Calculated properties

- HfScN₂ (space group P4/mmm): PET-MAD-S 1.6 (machine-learned potential) atomic volume 11 Å^3/atom
- Mo₂WO₉ (space group P-3m1): PET-OMAD-S (machine-learned potential) (remark: doubtful: the cell and its end members may not have kept one structure) alloy formation enthalpy from the Pm-3m parent compounds WO₃ and MoO₃ 1.141 meV atom⁻¹
- WMoSeTe₂S (space group P3m1): DFT (PBE) calculated energy gap 0.5 eV
- BiSbTe3, neutral Sb-on-Te antisite (next to 4 Bi and 2 Sb) in a sheet, 20-atom cell: DFT (PBEsol) work function Φ 5.0 eV
- VCr₃ (space group Fm-3m): DFT (PBEsol) formation energy -0.1 eV/atom
- MgPbS2 (space group Pmmn), (010) surface, 8.5 Å film: DFT (PBE) ionisation energy 4.6 eV
- TaWO₄(100) surface (space group Cmmm), 14.0 Å film: PET-MAD-S 1.6 (machine-learned potential) surface energy 1.6 J m-2
- NaHS(110) surface (space group P2₁/m), 8.7 Å film: hybrid DFT (HSE06) calculated minimum direct band gap 4.306 eV
- GaAlN2 (space group P3m1), (11-20) surface, 6.3 Å film: DFT (LDA) (remark: doubtful: it includes the strain energy of another functional's geometry) surface energy 2.2 J m-2
- HfGe₂SiO₈ (space group Cmmm), neutral vacant O site (next to 2 Ge and 1 Si), 24-atom cell, from the pure elements: DFT (PBE) (remark: doubtful: it includes the strain energy of another functional's geometry) defect formation enthalpy ΔH_f 3.8 eV
- Cs₄Pb₂SnGeI₁₂ (space group Pm): DFT (LDA) formation energy -1.3 eV/atom
- TiS (space group P-6m2): DFT (PBEsol) mean Fermi speed 2.180 10⁵ m/s
- TaFePtNi (space group P4mm), Pd substituting for Pt, 25% Pd: DFT (r2SCAN) DOS within ~0.4 eV of E_F 0.849 states/eV per atom, spin polarisation of the electronic states near the Fermi level -41.38 %, net magnetic moment of the simulation cell (spin only) 15.83 μB, maximum local spin moment 3.220 μB
- β-Mn2V2O7 (space group C2/m), (010) surface, 8.5 Å film: DFT (LDA) ionisation energy 5.0 eV [experiment: Mn2V2O7 (phase not stated): ionisation energy = 5.5 eV (film, UPS)]
- WMoSe2Te2 (space group P3m1), neutral Mo vacancy, 24-atom cell, from the pure elements: PET-OMAD-S (machine-learned potential) (remark: doubtful: it includes the strain energy of another functional's geometry) defect formation enthalpy ΔH_f 3.3 eV
- ZrTiTe2Se2, sheet: PET-OMAD-S (machine-learned potential) mixing energy relative to isostructural ZrTiSe₄ and ZrTiTe₄ sheets 3.723 meV atom⁻¹